Relaxed structures from a DFT study of one NH3 molecule in amorphous GeS2

They can include metastable forms, forms that only their symmetry keeps from distorting, and reference structures, such as a clean host or a free molecule. Many lattices were held, and may come from another functional. Learned potentials proposed many of the starting structures, and made any amorphous part.

A cell of the film with one added NH3 (34 Ge, 3 H, 1 N and 68 S atoms), relaxed in r2SCAN+rVV10:
106
Lattice="14.2272 -0.506 -0.2694 -0.4962 14.2241 -0.0402 -0.2698 -0.0432 13.937" pbc="T T T"
Ge 6.808 1.356 0.223
Ge 9.883 1.388 0.158
Ge 2.455 8.869 0.199
Ge 12.634 3.165 0.297
S 8.414 10.002 0.423
H 13.073 10.265 0.587
S 4.692 1.492 0.809
H 12.18 11.645 0.784
S 13.496 1.153 0.852
S 8.643 6.3 0.973
N 13.064 11.193 1.034
H -0.387 12.281 0.953
S -0.158 5.298 1.221
Ge 11.026 6.23 1.298
S 11.469 8.598 1.309
S 10.769 3.126 1.458
S 5.712 8.03 1.505
S 5.572 11.824 1.59
Ge 7.962 8.214 1.718
S 8.212 0.926 1.799
S 5.373 4.887 1.903
S 2.736 9.48 2.362
Ge 4.943 9.841 2.435
Ge 4.523 2.939 2.512
S 2.319 2.585 2.69
Ge 13.211 11.008 3.045
S 2.115 6.202 3.577
S 0.64 12.914 3.579
S 11.438 6.203 3.661
S 11.087 11.166 3.681
Ge 5.982 12.208 3.732
S 8.456 8.559 3.86
S 13.632 3.463 3.98
Ge 6.222 4.869 3.994
S -0.188 9.634 3.997
S 8.139 12.626 3.979
S 12.059 0.269 4.119
Ge 1.626 4.101 4.158
S 8.408 4.72 4.258
Ge 1.738 10.949 4.309
S 4.605 13.806 4.433
S 5.56 2.789 4.469
Ge 9.506 6.684 4.499
S 5.416 10.222 4.574
S 5.443 6.524 5.291
Ge 11.418 12.65 5.321
Ge 13.128 1.794 5.36
Ge 3.261 6.147 5.485
S 8.26 1.25 6.003
Ge 8.072 13.269 6.096
S 2.618 4.109 6.158
S 13.207 12.046 6.51
S 0.701 1.411 6.64
Ge 4.753 13.445 6.626
S 11.476 2.486 6.67
S 9.508 7.422 6.658
S 2.485 7.788 6.799
S 13.052 5.88 6.924
S 2.819 12.421 6.976
S 9.963 12.611 7.019
S 6.497 12.195 7.244
S 6.998 4.043 7.519
S 13.902 -0.41 7.573
Ge 7.165 1.854 7.828
S 5.086 1.013 7.947
Ge 11.207 6.698 7.886
Ge 12.402 4.017 7.983
S 5.683 8.367 8.176
Ge 3.729 7.449 8.609
S 3.8 5.266 9.024
S 10.714 4.879 9.142
S 0.78 11.042 9.113
S 11.973 8.391 9.171
Ge 2.655 12.244 9.18
S -0.211 3.397 9.329
S 8.524 9.361 9.337
Ge 5.914 4.648 9.38
S 8.446 1.35 9.613
Ge 6.87 8.046 10.026
S 4.582 11.502 10.029
S 2.597 -0.077 10.232
S 2.561 8.336 10.291
S 7.358 5.911 10.512
S 5.212 2.925 10.635
Ge 10.304 8.82 10.575
S 0.165 11.143 11.063
S 13.336 -0.151 11.221
Ge 7.01 1.771 11.24
Ge 13.841 3.536 11.158
Ge 4.042 9.694 11.205
S -0.178 6.242 11.432
Ge 0.467 13.325 11.46
S 5.912 8.762 11.904
S 10.856 10.479 11.985
S 11.849 3.066 12.061
S 9.73 7.311 12.101
S 6.381 -0.041 12.358
S 1.298 3.072 12.539
S 7.776 2.936 13.035
S 3.205 10.505 13.106
Ge 0.174 1.253 13.247
Ge 0.396 6.556 13.532
Ge 9.989 9.06 13.517
S 1.032 13.732 13.605
S 2.635 6.681 13.792
S -0.011 8.746 13.837

A cell of the film with one added NH3 (34 Ge, 3 H, 1 N and 68 S atoms), relaxed in r2SCAN+rVV10:
106
Lattice="14.2272 -0.506 -0.2694 -0.4962 14.2241 -0.0402 -0.2698 -0.0432 13.937" pbc="T T T"
Ge 9.765 1.628 0.13
Ge 12.86 3.163 0.164
Ge 2.512 8.893 0.205
Ge 6.46 1.822 0.431
H 5.941 4.266 0.603
S 8.587 10.037 0.69
S 13.646 1.152 0.755
S -0.028 5.355 1.094
S 8.638 6.271 1.068
S 4.492 1.357 1.294
S 11 3.292 1.348
S 11.849 8.58 1.27
Ge 10.991 6.009 1.489
S 5.757 8.055 1.534
S 5.447 11.829 1.551
S 8.088 1.966 1.814
Ge 7.992 8.192 1.864
S -0.277 12.158 2.069
S 4.901 4.985 2.324
S 2.686 9.409 2.395
Ge 4.886 9.855 2.457
Ge 12.569 10.207 2.706
Ge 4.266 2.919 2.891
S 2.088 2.582 3.049
S 10.693 11.023 3.567
Ge 1.186 11.396 3.724
Ge 5.909 12.286 3.666
S 11.303 6.145 3.825
S 1.893 6.305 3.797
S 8.045 12.827 3.764
S 11.967 0.239 3.937
S 8.343 8.491 4.038
S 13.434 3.523 4.062
S 8.243 4.711 4.307
Ge 6.045 4.896 4.285
Ge 1.411 4.211 4.395
S -0.302 9.697 4.373
S 4.569 13.887 4.409
S 5.399 10.302 4.567
Ge 9.373 6.62 4.693
S 5.403 2.828 4.79
Ge 11.4 12.531 5.03
Ge 12.989 1.711 5.281
S 5.301 6.586 5.518
Ge 3.093 6.244 5.675
Ge 8.118 13.312 5.935
S 8.254 1.284 5.951
S 13.335 11.95 5.995
S 0.645 1.348 6.418
S 2.407 4.238 6.392
Ge 4.774 13.445 6.58
S 11.434 2.343 6.735
S 10.022 12.601 6.807
S 12.986 5.818 6.948
S 9.425 7.315 6.855
S 2.94 12.239 6.858
S 2.446 7.913 7.003
S 6.575 12.229 7.12
S 13.471 13.604 7.219
S 7.224 3.995 7.596
Ge 7.198 1.768 7.84
S 5.083 1.005 7.916
Ge 12.42 3.905 7.979
Ge 11.188 6.59 8.022
S 5.728 8.55 8.247
Ge 3.817 7.548 8.713
S 0.814 10.962 9.031
S 3.982 5.353 9.073
Ge 2.669 12.195 9.05
S -0.1 3.323 9.213
S 10.77 4.732 9.231
S 12.002 8.276 9.3
Ge 6.112 4.75 9.372
S 8.641 9.488 9.429
S 8.425 0.975 9.529
S 2.539 -0.071 9.933
Ge 6.946 8.209 10.07
S 4.577 11.628 10.091
S 2.682 8.384 10.431
S 7.513 6.077 10.488
S 5.528 2.997 10.617
Ge 10.372 8.87 10.699
S 0.266 11.127 10.999
S 13.432 -0.141 11.157
Ge 7.425 1.964 11.251
Ge -0.162 3.997 11.312
S 0.118 6.186 11.265
Ge 4.126 9.811 11.281
Ge 0.55 13.327 11.323
S 12.07 3.08 11.941
S 6.033 8.922 11.969
S 10.968 10.565 12.063
S 9.804 7.427 12.308
S 1.497 3.03 12.439
S 8.786 3.238 12.386
S 6.47 0.438 12.614
H 5.268 3.728 12.967
Ge 0.344 1.221 13.155
S 3.255 10.574 13.182
H 6.873 3.965 13.368
Ge 0.578 6.558 13.386
S 1.271 13.762 13.401
Ge 10.141 9.215 13.644
N 5.954 3.641 13.726
S 0.094 8.722 13.659
S 2.793 6.724 13.78

A cell of the film with one added NH3 (34 Ge, 3 H, 1 N and 68 S atoms), relaxed in r2SCAN+rVV10:
106
Lattice="14.2272 -0.506 -0.2694 -0.4962 14.2241 -0.0402 -0.2698 -0.0432 13.937" pbc="T T T"
Ge 9.938 1.548 0.162
Ge 12.759 3.282 0.23
Ge 6.887 1.413 0.338
Ge 2.576 8.887 0.367
S 8.578 10.091 0.662
S 13.534 1.253 0.775
S 4.772 1.494 0.943
S 8.702 6.292 1.086
S -0.081 5.414 1.173
S 12.74 12.079 1.186
S 11.717 8.63 1.313
S 10.889 3.326 1.411
Ge 11.04 6.128 1.478
S 5.82 8.069 1.528
S 5.569 11.822 1.691
Ge 8.038 8.222 1.825
Ge 0.742 11.755 1.799
S 8.354 1.065 1.874
S 5.401 4.929 2.009
S 2.825 9.378 2.539
Ge 4.987 9.817 2.549
Ge 4.554 2.979 2.6
Ge 12.283 10.473 2.588
S 2.335 2.67 2.695
H 1.661 0.041 2.837
N 1.23 13.322 3.193
S -0.004 10.391 3.633
H 2.178 13.215 3.573
S 2.077 6.233 3.672
S 11.429 6.219 3.8
Ge 6.009 12.223 3.818
S 13.608 3.407 3.944
S 12.078 0.133 4.028
S 8.373 8.466 4.006
S 8.142 12.728 4.026
H 0.576 13.261 3.979
Ge 6.207 4.897 4.116
S 10.705 10.764 4.13
Ge 1.599 4.128 4.22
S 8.392 4.676 4.387
S 4.656 13.844 4.524
S 5.518 2.828 4.59
Ge 9.476 6.631 4.646
S 5.482 10.238 4.68
Ge 13.101 1.695 5.284
Ge 11.437 12.512 5.27
S 5.41 6.552 5.39
Ge 3.221 6.169 5.587
S 8.275 1.286 6.099
S 2.564 4.122 6.234
S 13.417 12.007 6.166
Ge 8.153 13.307 6.161
S 0.737 1.4 6.519
S 11.493 2.403 6.641
Ge 4.802 13.422 6.711
S 9.488 7.398 6.782
S 13.027 5.872 6.937
S 2.483 7.805 6.927
S 2.926 12.275 6.961
S 10.094 12.727 7.066
S 6.594 12.222 7.323
S 13.577 13.67 7.36
S 6.989 4.048 7.633
Ge 7.171 1.855 7.924
Ge 12.415 3.964 7.934
S 5.1 0.989 8.03
Ge 11.206 6.652 7.973
S 5.71 8.367 8.274
Ge 3.749 7.466 8.723
S 10.72 4.775 9.131
S 3.805 5.276 9.12
S 0.764 11.024 9.197
Ge 2.661 12.194 9.163
S -0.164 3.416 9.284
S 11.994 8.311 9.287
S 8.576 9.324 9.398
Ge 5.912 4.652 9.496
S 8.455 1.359 9.709
S 2.622 -0.069 10.116
Ge 6.895 8.063 10.124
S 4.58 11.531 10.108
S 2.63 8.363 10.427
S 7.341 5.921 10.648
S 5.206 2.909 10.724
Ge 10.335 8.837 10.677
S 13.409 -0.115 11.18
S 0.304 11.176 11.189
Ge 7.022 1.79 11.333
Ge 4.098 9.742 11.335
Ge -0.328 4.147 11.358
S -0.066 6.34 11.378
Ge 0.556 13.385 11.455
S 11.909 3.204 12.016
S 6.015 8.865 11.999
S 10.93 10.549 12.005
S 9.771 7.41 12.297
S 6.465 -0.016 12.497
S 1.342 3.183 12.472
S 7.771 3.018 13.099
Ge 0.231 1.358 13.17
S 3.297 10.543 13.251
Ge 0.538 6.642 13.481
S 1.215 13.964 13.528
Ge 10.101 9.228 13.601
S 2.758 6.715 13.818
S 0.129 8.801 13.871

A cell of the film with one added NH3 (34 Ge, 3 H, 1 N and 68 S atoms), relaxed in r2SCAN+rVV10:
106
Lattice="14.2272 -0.506 -0.2694 -0.4962 14.2241 -0.0402 -0.2698 -0.0432 13.937" pbc="T T T"
S 0.206 8.88 0.01
Ge 9.899 1.375 0.145
Ge 12.577 3.23 0.214
S 8.273 10.104 0.248
Ge 6.839 1.294 0.251
Ge 2.42 8.886 0.341
S 13.475 1.229 0.693
S 4.718 1.435 0.821
S 8.515 6.386 0.78
S 13.95 4.89 0.91
Ge 10.89 6.376 1.016
S 11.32 8.754 1.128
S 10.739 3.16 1.413
S 5.608 8.048 1.496
Ge 7.856 8.306 1.537
S 5.607 11.761 1.707
S 8.258 0.828 1.804
S 5.268 4.892 1.88
H 13.688 8.399 2.006
Ge 4.506 2.908 2.485
S 2.626 9.56 2.457
Ge 4.835 9.812 2.533
S 2.286 2.585 2.619
S -0.03 12.365 2.787
N 13.589 8.413 3.037
H 12.77 7.803 3.284
S 11.308 6.208 3.426
S 2.035 6.246 3.536
H 0.208 8.501 3.715
S 8.429 8.655 3.665
Ge 13.444 10.245 3.749
S 13.552 3.437 3.788
Ge 6.116 12.071 3.834
Ge 6.157 4.875 3.946
S 12.102 0.06 4.131
Ge 1.557 4.115 4.056
S 8.355 4.783 4.129
S 8.303 12.42 4.068
Ge 9.406 6.768 4.336
S 5.565 2.773 4.433
S 11.338 10.576 4.383
S 4.846 13.732 4.592
S 5.383 10.135 4.666
Ge 1.241 12.76 4.769
Ge 13.008 1.826 5.225
S 5.392 6.507 5.273
Ge 3.203 6.16 5.447
Ge 11.649 12.513 5.481
S 0.756 10.589 5.56
S 8.359 1.107 6.038
S 2.569 4.102 6.047
Ge 8.273 13.14 6.168
S 11.376 2.614 6.505
S 9.438 7.545 6.477
S 0.605 1.775 6.652
S 12.967 6.018 6.726
S 13.56 12.408 6.677
S 2.422 7.733 6.825
Ge 4.972 13.252 6.759
S 3.201 11.953 7.056
S 10.177 12.59 7.162
S 6.994 3.89 7.423
S 6.757 12.069 7.379
S 13.829 0.019 7.65
Ge 11.134 6.832 7.719
Ge 12.342 4.151 7.802
Ge 7.259 1.733 7.857
S 5.215 0.818 8.062
S 5.606 8.379 8.144
Ge 3.707 7.381 8.607
S 3.839 5.183 8.92
S 10.661 5.006 8.97
S 11.896 8.536 8.984
S -0.268 3.626 9.231
S 8.412 9.399 9.212
S 0.837 10.928 9.212
Ge 2.753 12.069 9.23
Ge 5.955 4.578 9.284
S 8.542 1.388 9.676
Ge 6.848 8.001 9.946
S 2.144 14.087 9.945
S 4.634 11.419 10.245
S 7.463 5.871 10.288
S 2.568 8.222 10.326
Ge 10.237 8.951 10.413
S 5.255 2.906 10.606
S 13.402 -0.034 11.049
Ge 13.706 3.731 11.075
S 0.214 11.221 11.139
Ge 7.041 1.764 11.262
Ge 4.058 9.547 11.294
S -0.362 6.445 11.427
Ge 0.529 13.432 11.35
S 10.749 10.636 11.79
S 9.687 7.442 11.943
S 5.898 8.49 11.894
S 11.741 3.186 11.982
S 6.411 -0.065 12.355
S 1.2 3.298 12.415
Ge 0.185 1.396 13.09
S 7.76 2.915 13.081
S 3.226 10.424 13.162
Ge 9.882 9.242 13.326
S 1.145 13.981 13.429
Ge 0.307 6.664 13.514
S 2.535 6.703 13.802

A cell of the film with one added NH3 (34 Ge, 3 H, 1 N and 68 S atoms), relaxed in r2SCAN+rVV10:
106
Lattice="14.2272 -0.506 -0.2694 -0.4962 14.2241 -0.0402 -0.2698 -0.0432 13.937" pbc="T T T"
S 3.028 6.76 -0.07
Ge 9.941 1.54 0.258
Ge 12.78 3.244 0.32
Ge 2.553 8.895 0.33
Ge 6.882 1.47 0.398
S 8.564 10.134 0.741
S 13.588 1.233 0.881
S 4.767 1.563 0.983
S -0.108 5.443 1.236
S 8.685 6.395 1.172
S 11.833 8.618 1.182
S 10.911 3.302 1.511
Ge 11.021 6.123 1.579
S 5.785 8.127 1.665
S 5.55 11.873 1.761
S 8.328 1.084 1.947
S -0.127 12.08 1.859
Ge 8.016 8.305 1.957
S 5.359 4.974 2.079
S 2.73 9.426 2.526
Ge 4.923 9.901 2.624
Ge 12.616 10.28 2.561
Ge 4.52 3.013 2.668
S 2.322 2.657 2.793
S 10.787 11.296 3.273
Ge 1.24 11.448 3.647
S 2.067 6.258 3.723
S 11.405 6.316 3.901
Ge 5.997 12.272 3.895
S 13.591 3.46 4.019
S 12.086 0.096 4.145
S 8.412 8.559 4.136
S 8.152 12.707 4.089
Ge 6.171 4.934 4.175
Ge 1.574 4.146 4.274
S -0.321 9.772 4.297
S 8.365 4.716 4.403
S 5.518 2.861 4.647
S 4.697 13.913 4.594
Ge 9.431 6.651 4.735
S 5.393 10.297 4.754
Ge 11.477 12.203 5.248
Ge 13.072 1.682 5.306
S 5.396 6.587 5.462
Ge 3.202 6.197 5.638
H 11.947 9.527 5.571
H 10.33 9.775 5.845
N 11.267 10.139 6.037
S 13.626 12.022 5.961
S 8.308 1.317 6.151
Ge 8.202 13.339 6.211
S 2.555 4.161 6.292
S 0.75 1.494 6.54
S 11.488 2.443 6.698
Ge 4.841 13.46 6.768
S 9.401 7.294 6.917
S 13.016 5.9 7.035
S 2.458 7.844 6.968
H 11.427 10.076 7.046
S 2.971 12.286 6.984
S 10.151 12.747 7.056
S 6.639 12.271 7.392
S -0.554 14.126 7.499
S 7.005 4.074 7.664
Ge 7.195 1.882 7.974
Ge 12.425 3.954 8.006
S 5.126 1.019 8.1
Ge 11.188 6.624 8.077
S 5.672 8.455 8.31
Ge 3.728 7.516 8.761
S 3.818 5.328 9.159
S 0.74 11.077 9.229
Ge 2.639 12.246 9.169
S 10.754 4.769 9.257
S 11.946 8.357 9.335
S -0.158 3.394 9.351
S 8.532 9.426 9.441
Ge 5.928 4.699 9.517
S 8.479 1.415 9.768
S 2.593 -0.002 10.076
Ge 6.866 8.126 10.149
S 4.543 11.607 10.177
S 2.604 8.412 10.466
S 7.369 5.993 10.632
Ge 10.278 8.904 10.716
S 5.235 2.987 10.791
S 0.359 11.228 11.239
S 13.443 -0.09 11.286
Ge 7.046 1.85 11.391
Ge -0.325 4.121 11.427
S -0.065 6.316 11.418
Ge 4.079 9.794 11.358
Ge 0.609 13.443 11.5
S 5.98 8.888 12.035
S 10.847 10.625 12.046
S 11.92 3.177 12.106
S 9.713 7.467 12.327
S 6.459 0.048 12.548
S 1.357 3.211 12.564
S 7.812 3.053 13.168
Ge 0.297 1.353 13.278
S 3.318 10.561 13.309
Ge 0.527 6.625 13.52
S 1.328 13.99 13.544
Ge 10.059 9.268 13.637
S 0.125 8.8 13.836

A cell of the film with one added NH3 (34 Ge, 3 H, 1 N and 68 S atoms), relaxed in r2SCAN+rVV10:
106
Lattice="14.2272 -0.506 -0.2694 -0.4962 14.2241 -0.0402 -0.2698 -0.0432 13.937" pbc="T T T"
Ge 9.915 1.494 0.118
Ge 2.494 8.836 0.126
Ge 6.857 1.463 0.245
Ge 12.796 3.152 0.162
S 8.587 10.049 0.732
S 13.602 1.147 0.759
S 4.743 1.554 0.827
S -0.091 5.36 1.042
S 8.687 6.311 1.139
S 11.864 8.552 1.227
S 10.928 3.23 1.351
Ge 11.031 6.079 1.547
S 5.747 8.08 1.497
S 5.43 11.842 1.543
S 8.293 1.13 1.815
Ge 7.969 8.211 1.905
S 5.41 4.93 1.955
S -0.318 12.111 2.009
S 2.65 9.39 2.313
Ge 4.845 9.857 2.413
Ge 4.526 2.988 2.533
S 2.325 2.632 2.652
Ge 12.569 10.166 2.711
S 2.084 6.225 3.583
S 10.701 10.951 3.617
Ge 1.205 11.373 3.626
Ge 5.883 12.249 3.671
S 12.022 0.188 3.843
S 13.6 3.444 3.85
S 8.042 12.669 3.834
S 11.397 6.249 3.858
Ge 1.589 4.12 4.132
Ge 6.191 4.888 4.068
S 8.296 8.463 4.086
S -0.258 9.676 4.342
S 8.374 4.669 4.378
S 4.599 13.896 4.396
S 5.493 2.825 4.524
S 5.304 10.273 4.543
Ge 9.429 6.625 4.694
Ge 11.421 12.529 5.008
Ge 13.095 1.687 5.131
S 5.388 6.545 5.333
Ge 3.2 6.154 5.509
S 8.256 1.288 5.966
S 13.345 11.957 5.982
Ge 8.094 13.3 5.952
S 2.521 4.124 6.165
S 0.697 1.323 6.351
S 11.481 2.378 6.498
Ge 4.767 13.441 6.569
S 9.498 7.355 6.84
S 2.485 7.809 6.841
S 2.901 12.278 6.817
S 10.039 12.69 6.787
S 13.053 5.805 6.984
S 6.558 12.229 7.159
S 13.468 13.625 7.195
S 7.02 4.029 7.561
Ge 7.159 1.825 7.811
S 5.077 0.991 7.916
Ge 12.414 3.848 7.876
Ge 11.207 6.538 8.008
S 5.732 8.371 8.197
H 11.612 11.019 8.471
Ge 3.767 7.453 8.62
S 3.824 5.264 9.01
S 0.793 10.963 9.048
Ge 2.652 12.184 9.012
S 10.703 4.623 9.082
N 11.866 11.763 9.119
S -0.209 3.197 9.192
Ge 5.925 4.636 9.41
S 11.995 8.153 9.385
S 8.601 9.329 9.407
H 11.008 12.209 9.44
S 8.431 1.288 9.596
H 12.315 11.328 9.924
S 2.581 -0.088 9.954
S 4.57 11.534 9.982
Ge 6.894 8.058 10.061
S 2.642 8.334 10.329
S 5.214 2.908 10.649
S 7.342 5.918 10.571
Ge 10.316 8.771 10.714
S 0.396 11.101 11.056
S 13.438 -0.207 11.168
Ge 7.029 1.772 11.235
S 0.036 6.122 11.194
Ge 4.095 9.745 11.204
Ge -0.288 3.939 11.27
Ge 0.598 13.32 11.354
S 5.993 8.871 11.922
S 11.945 3.058 11.95
S 10.885 10.497 12.049
S 9.716 7.366 12.347
S 6.44 -0.002 12.427
S 1.39 3.038 12.419
S 7.812 3.007 12.982
S 3.272 10.509 13.127
Ge 0.304 1.207 13.164
Ge 0.548 6.507 13.305
S 1.287 13.798 13.432
S 0.08 8.679 13.557
S 2.762 6.662 13.711
Ge 10.085 9.167 13.654

A cell of the film with one added NH3 (34 Ge, 3 H, 1 N and 68 S atoms), relaxed in r2SCAN+rVV10:
106
Lattice="13.929 0.1517 0.3745 0.147 13.489 0.2666 0.3714 0.2651 14.7419" pbc="T T T"
S 8.182 0.382 0.379
Ge 8.798 6.263 0.474
Ge 6.254 1.286 0.758
S 1.388 10.811 0.897
S 12.008 2.172 1.008
S 3.073 2.837 1.023
S 10.057 7.788 1.518
S 4.717 5.801 1.757
Ge 2.681 6.703 1.888
S 13.175 8.393 2.172
S 8.348 4.978 2.255
S 1.052 0.725 2.64
Ge 0.916 9.461 2.613
Ge 12.784 1.081 2.808
S 1.295 5.216 2.798
S 11.808 12.652 2.81
S 5.974 1.876 2.892
S 11.881 5.042 2.901
Ge 10.002 6.216 3.106
S 2.816 8.457 3.255
S 7.214 8.867 3.337
Ge 13.381 6.57 3.429
S 10.693 9.81 4.211
S 4.893 11.736 4.152
S 8.174 12.464 4.228
S 6.039 7.538 4.379
Ge 6.207 13.532 4.382
S 3.123 2.972 4.47
S 0.414 10.638 4.455
Ge 6.859 10.707 4.549
Ge 12.209 11.387 4.598
Ge 1.395 1.591 4.672
S 12.012 1.825 4.791
S 9.587 6.741 5.231
S 13.522 3.003 5.513
S 13.273 7.23 5.554
Ge 11.264 8.173 5.589
S 5.837 1.007 6.128
S 5.453 4.713 6.118
S 2.183 13.283 6.091
Ge 3.418 3.844 6.489
S 11.615 12.407 6.509
Ge 6.235 8.111 6.567
S 7.239 10.073 6.665
S 1.939 5.496 6.79
Ge 3.815 0.517 6.948
S 4.108 8.589 7.122
S 9.616 3.943 7.755
S 11.139 8.656 7.751
S 7.444 6.881 8.008
Ge 11.665 10.795 8.041
S 3.203 2.336 8.117
Ge 3.101 6.888 8.107
Ge 6.076 5.141 8.21
S 4.538 12.168 8.316
S 8.394 0.466 8.852
S 13.792 10.82 8.879
Ge 8.536 2.645 9.223
S 12.009 0.674 9.318
S 12.74 4.463 9.28
S 1.501 7.909 9.293
S 6.447 3.346 9.465
S 4.364 5.713 9.493
Ge 10.573 4.626 9.662
S 10.245 11.037 9.737
Ge 3.145 11.804 10.009
Ge 13.595 12.606 10.131
S 9.862 6.626 10.336
Ge 10.244 13.197 10.35
S 1.575 13.409 10.279
S 1.727 4.514 10.432
Ge 2.64 9.412 10.493
S 4.65 8.624 10.913
S 9.753 3.063 11.033
Ge 13.514 4.589 11.373
S 7.528 10.079 11.646
H 12.41 10.987 11.69
S 4.422 12.25 11.814
N 12.958 11.841 11.865
S 3.738 2.189 12.141
S 13.092 6.608 12.23
Ge 5.374 10.272 12.212
S 12.848 2.653 12.32
Ge 10.876 6.754 12.323
Ge 2.69 4.141 12.388
S 1.461 9.758 12.399
H 13.772 11.587 12.447
H 12.316 12.485 12.372
S 10.242 13.368 12.521
S 4.309 5.561 12.924
S 10.682 8.883 12.945
Ge 8.54 9.351 13.519
Ge 8.046 12.811 13.51
S 10.241 5.203 13.793
S 1.095 4.394 13.949
S 1.342 0.6 14.104
Ge 3.414 1.495 14.219
Ge 14.005 2.587 14.235
S 7.463 7.495 14.173
Ge 2.718 9.579 14.267
S 6.765 3.522 14.416
S 4.931 9.904 14.367
S 2.185 7.476 14.653
Ge 4.852 4.548 14.855
S 8.676 10.988 14.932
S 5.151 13.57 15.095

A cell of the film with one added NH3 (34 Ge, 3 H, 1 N and 68 S atoms), relaxed in r2SCAN+rVV10:
106
Lattice="13.929 0.1517 0.3745 0.147 13.489 0.2666 0.3714 0.2651 14.7419" pbc="T T T"
S 8.382 0.665 0.351
Ge 8.726 6.365 0.553
Ge 6.27 1.337 0.755
S 1.212 10.8 0.879
S 3.15 2.777 1.02
S 12.095 2.135 1.052
S 10.062 7.832 1.558
S 4.668 5.82 1.712
Ge 2.606 6.711 1.783
S 13.152 8.347 2.199
S 8.273 5.081 2.325
S 1.153 0.679 2.605
Ge 0.875 9.451 2.614
Ge 12.878 1.03 2.844
S 1.287 5.196 2.753
S 6.104 1.846 2.9
S 11.833 5.026 2.911
S 11.878 12.618 2.851
Ge 9.993 6.25 3.158
S 2.808 8.452 3.152
Ge 13.367 6.528 3.449
S 7.285 8.811 3.395
S 5 11.71 4.145
S 10.736 9.764 4.247
S 8.277 12.43 4.215
S 3.24 3.022 4.423
S 6.013 7.568 4.42
Ge 6.313 13.492 4.417
S 0.436 10.58 4.499
Ge 1.569 1.575 4.612
Ge 6.958 10.675 4.573
Ge 12.236 11.354 4.658
S 12.173 1.758 4.854
S 9.596 6.73 5.288
S 13.692 2.957 5.516
S 13.287 7.165 5.578
Ge 11.293 8.147 5.66
S 2.47 13.231 5.901
S 5.979 1.005 6.139
S 5.521 4.709 6.173
Ge 3.473 3.846 6.476
S 11.537 12.33 6.529
Ge 6.221 8.134 6.614
S 1.97 5.488 6.748
S 7.284 10.073 6.7
Ge 3.95 0.491 6.955
S 4.093 8.621 7.137
S 11.165 8.606 7.811
S 9.548 3.891 7.902
S 3.184 2.299 8.056
Ge 3.038 6.928 8.103
S 7.42 6.919 8.08
Ge 11.727 10.755 8.128
Ge 6.05 5.179 8.277
S 4.617 12.165 8.367
Ge 13.932 13.314 8.556
S 13.679 11.017 9.06
S 1.392 7.958 9.209
S 8.21 0.466 9.286
S 11.838 0.866 9.306
Ge 8.465 2.659 9.416
S 12.688 4.494 9.377
S 4.291 5.735 9.497
S 6.381 3.401 9.582
S 10.048 11.05 9.577
Ge 10.529 4.614 9.779
Ge 3.017 11.916 9.927
S 1.499 13.443 10.099
Ge 10.37 13.131 10.269
S 9.825 6.644 10.383
Ge 2.459 9.526 10.44
S 1.673 4.562 10.461
S 4.413 8.592 10.952
S 9.669 3.131 11.222
Ge 13.47 4.608 11.466
H 7.433 0.482 11.647
S 7.344 10.073 11.626
S 4.272 12.222 11.821
S 3.796 2.202 12.101
H 7.194 12.371 12.051
Ge 5.148 10.222 12.223
S 1.262 9.948 12.337
S 12.851 2.638 12.356
Ge 2.705 4.142 12.363
S 13.019 6.611 12.376
Ge 10.8 6.791 12.378
S 10.695 13 12.577
N 7.378 13.23 12.599
S 4.323 5.564 12.915
S 10.581 8.956 12.95
H 6.523 13.451 13.143
Ge 8.438 9.348 13.436
S 10.06 5.275 13.835
Ge 8.894 12.86 13.792
S 1.416 0.552 14.041
S 1.153 4.342 13.969
Ge 3.445 1.494 14.163
Ge 14.051 2.536 14.234
Ge 2.49 9.601 14.171
S 7.339 7.647 14.346
S 6.796 3.546 14.403
S 4.724 9.909 14.375
S 2.074 7.46 14.553
Ge 4.852 4.555 14.836
S 8.409 11.023 14.939
S 5.254 13.572 15.04
